DFT results

Formula & Symmetry & Case & Method & Remark & Result \\
\hline
Zr2MgO5 & Cmcm & - & PBE & doubtful & hole mass (harmonic mean over directions) 1.206 m_e \\
β-AlLiH4 & - & - & PBEsol & doubtful & hole mass (harmonic mean over directions) 0.983 m_e \\
ordered Ge0.75Si0.25O2 & C2 & (001) in-plane biaxial strain of +2% & PBEsol & - & hole mass (harmonic mean over directions) 2.815 m_e; energy relative to the unstrained cell 1.263 meV/atom; mean in-plane stress, positive in tension 0.891 GPa \\
SiO2 & C2/c & +1.6% uniaxial strain along [001], other dimensions held & PBEsol & doubtful & hole mass (harmonic mean over directions) 2.340 m_e \\
SnIn2GeO6 & R3 & - & PBEsol & doubtful & hole mass (harmonic mean over directions) 1.877 m_e \\
Zr3SiO8 & P4/mmm & constrained to the Zr3TiO8 lattice & PBE & doubtful & hole mass (harmonic mean over directions) 1.089 m_e \\
Sn2HfSiO8 & Cmm2 & - & r2SCAN+rVV10 & - & hole mass (harmonic mean over directions) 1.656 m_e \\
Ti2Si3C5 & P3m1 & at 8 GPa & PBEsol & - & hole mass (harmonic mean over directions) 1.502 m_e \\